First-principles data

PNF2 (No. 36), substitutional iron impurity at the phosphorus site (Fe(P)) / the study of a defect (r2SCAN+rVV10, against HSE06's band edges) / mid-gap defect formation energy in the most favourable chemical-potential limit 6.38 eV
GeCN3H6I3 (No. 14), substitutional gallium impurity at the germanium site (Ga(Ge)) / the study of a defect (r2SCAN+rVV10, against HSE06's band edges) / mid-gap defect formation energy in the most favourable chemical-potential limit 0.58 eV